Computed values

According to r2SCAN+rVV10, the etch step (*Si)3Si• + CF3I(g) → (*Si)3SiI + CF3(g) (the dangling bond taking I from CF3I) on Si(111) surface with each topmost Si atom bonded to one H atom (1.15 nm² supercell) has a Si-I distance at the transition state (a bond that the reaction forms) of 2.81 Å and a scissile I–C bond length in the transition structure of 2.35 Å.